| compound | space group | theory | result |
|---|---|---|---|
| NbLa6O12 | R-3 | r²SCAN | rms displacement along one axis at 298 K (La) 0.080 Å; rms displacement along one axis at 298 K (Nb) 0.070 Å; rms displacement along one axis at 298 K (O) 0.094 Å |
| FeAs2 (iron diarsenide) | Pnnm | r²SCAN | rms displacement along one axis at 298 K (Fe) 0.053 Å; rms displacement along one axis at 298 K (As) 0.059 Å |